bare cubic TaN(100), distorted, reaction Mo(PhEt)2 → C16H19Mo* + H* (by C-H scission, with the H going to the surface's N; Mo(PhEt)2 = bis(ethylbenzene)molybdenum), 1.54 nm² cell by r2SCAN+rVV10 (remark: a structure isn't fully relaxed; the ideal slab's distortion is peculiar to this cell) → Bader charge of the reacting Ta atom at the transition state 1.76 e, Bader charge of the reacting N atom at the transition state -1.71 e, Bader charge of the reacting C atom at the transition state -0.52 e, Bader charge of the reacting H atom at the transition state 0.25 e
a-SiO₂ with a surface OH coverage of 4.1 per nm², reaction O-H* + Ni(dmap)2 → O-Ni(dmap)* + Hdmap (Ni(dmap)2 = bis(1-dimethylamino-2-propoxo)nickel) at a full inhibitor layer of (dimethylamino)trimethylsilane (bound by SiMe3(NMe2) + H* → SiC3H9* + C2H7N; 2.8 per nm²), less one molecule per cell,, in-plane cell area 1.45 nm², pressure of the gas 10 Pa by transition-state theory on rev-vdW-DF2//r2SCAN+rVV10 (remark: not checked against measurements; its electronic state is in doubt; no saddle was found; one patch of a glass that a learned potential made; the products lie above the transition state; the slab has a lower form; with estimated vibrations) → log10 of the net turnover frequency in s⁻¹ at 150 °C, neglecting competing reactions -3.3, log10 of the net turnover frequency in s⁻¹ at 250 °C, neglecting competing reactions -1.7, log10 of the net turnover frequency in s⁻¹ at 350 °C, neglecting competing reactions -0.6
bare TiN(100), reaction NiCp2 → Ni(C5H5)* + C5H5* (NiCp2 = bis(cyclopentadienyl)nickel), 1.16 nm² cell by r2SCAN+rVV10 (remark: not checked against measurements) → adsorbed-product state energy with respect to the isolated reactants -3.02 eV
clean W(110) surface, reaction AlMe2(OiPr) → AlMe(OiPr)* + Me* (AlMe2(OiPr) = isopropoxodimethylaluminium) at a full inhibitor layer of butanethiol (bound by BuSH → C4H9S* + ½ H2; 6.1 per nm²), in-plane cell area 1.48 nm², pressure of the gas 10 Pa by transition-state theory on r2SCAN+rVV10 (remark: not checked against measurements; a higher saddle may lie on the way; from a constrained structure, not a true saddle; the inhibitors move aside, over an unknown barrier; with estimated vibrations) → log10 of the prefactor of the reaction from the adsorbed state in s⁻¹ at 250 °C 10.7, log10[k(250 °C)/s⁻¹] for the adsorbed precursor state reacting -17.3
a-Al₂O₃ with a surface OH coverage of 7.2 per nm², GaCl3 adsorbed on a full inhibitor layer of aniline (bound by aniline + OH* → C6H6N* + H2O; 4.5 per nm²), less one molecule per cell,, 1.11 nm² periodic slab model by transition-state theory on ωB97M-V//r2SCAN+rVV10 (remark: not checked against measurements; it binds more strongly between the inhibitors; one patch of a glass that a learned potential made; rates may be too high at low temperature; the slab has a lower form; with estimated vibrations) → E_a(molecular desorption, 250 °C) in the Arrhenius rate law 1.29 eV, log10 k_des (k_des in s⁻¹) for desorption of the intact molecule at 150 °C 3.2, log10 k_des (k_des in s⁻¹) for desorption of the intact molecule at 250 °C 6.1, log10 k_des (k_des in s⁻¹) for desorption of the intact molecule at 350 °C 8.1
clean Ru(0001) surface, reaction C6H15O3Si* → C6H14O3Si + H* at a full inhibitor layer of trimethoxy(propyl)silane (bound by Si(nPr)(OMe)3 → SiC6H15O3* + ½ H2; 1.9 per nm²), 1.57 nm² periodic slab model by r2SCAN+rVV10 → Bader charge of the reacting H atom at the transition state -0.06 e
clean Cu(111) surface, reaction MoO2(acac)2 → C10H13MoO6* + H* (by C-H scission; MoO2(acac)2 = bis(acetylacetonato)dioxomolybdenum), 1.48 nm² periodic slab model by optB88-vdW//r2SCAN+rVV10 (remark: r2SCAN+rVV10 missed its lab check on barriers; from a constrained structure, not a true saddle) → barrier height measured from the adsorbed state 1.06 eV, transition-state energy relative to the separated reactants -0.55 eV
Si(110), with one H on each top Si atom versus methylated amorphous SiO2 (a model of SiOCH), with 2.8 Si-CH3 and 1.4 OH per nm², initial uptake of tricarbonyl(2,3-dimethylbutadiene)ruthenium with no inhibitor, precursor at 10 Pa by transition-state theory on optB88-vdW//r2SCAN+rVV10 (no better than guessing on published processes) (remark: r2SCAN+rVV10 missed its lab check on sticking probabilities; first steps on ideal surfaces, not a film's selectivity; one patch of a glass that a learned potential made; the slab may have a lower form; this approach missed its lab check on selectivity; uptake on SiOCH may be too low) → log10 rate ratio of uptake, H-terminated Si(110) versus SiOCH, at 150 °C -5.5
amorphous Si3N4 with 4.3 NH2 and 4.3 NH per nm², bis(ethylcyclopentadienyl)ruthenium adsorbed on a full inhibitor layer of phenol (bound by phenol → C6H5O* + H*; 1.7 per nm²), 1.16 nm² cell by transition-state theory on rev-vdW-DF2//r2SCAN+rVV10 (remark: not checked against measurements; one patch of a glass that a learned potential made; the slab has a lower form; with estimated vibrations) → E_a(molecular desorption, 250 °C) in the Arrhenius rate law 0.84 eV, log10 k_des (k_des in s⁻¹) for desorption of the intact molecule at 150 °C 8.2, log10 k_des (k_des in s⁻¹) for desorption of the intact molecule at 250 °C 10.1, log10 k_des (k_des in s⁻¹) for desorption of the intact molecule at 350 °C 11.4
clean Pt(111) surface, H2O adsorbed on a full inhibitor layer of pyridine (bound by pyridine → C5H4N* + ½ H2; 4.2 per nm²), 1.67 nm² periodic slab model by RPBE//r2SCAN+rVV10 (remark: r2SCAN+rVV10 missed its lab check on layers' densities and losses) → molecular ΔE_ads (negative for binding) 0.04 eV
bare Co(0001), reaction [C4H9O3P]H* + MoCl5 → [C4H9O3P]MoCl4* + HCl at a full inhibitor layer of butylphosphonic acid (bound by BuPO3H2 → PC4H10O3* + ½ H2; 5.4 per nm²), less one molecule per cell,, 1.47 nm² cell, gas at 10 Pa by transition-state theory on rev-vdW-DF2//r2SCAN+rVV10 (remark: not checked against measurements; an upper limit; each molecule is taken to wait as the bound ion; from a constrained structure, not a true saddle; its electronic state is in doubt; the top may be a constrained point on the way into the layer; with estimated vibrations) → log10 of the reverse rate constant in s⁻¹ at 400 °C 6.3
amorphous Ta2O5 with 4.7 OH per nm², carrying the product of Mo(cht)(CO)3 → Mo(cht)(CO)2* + CO, H2 adsorbed, 1.27 nm² cell by HSE06-D3(BJ)//r2SCAN+rVV10 (remark: not checked against measurements; one patch of a glass that a learned potential made; the slab has a lower form) → molecular ΔE_ads (negative for binding) -0.15 eV